cubic K3Sb, ion: K, by: vacancy, directions: 1 by a learned potential (on structures that it relaxed and DFT didn't) -> migration barrier for K by vacancies along the easiest path, by a learned potential 0.13 eV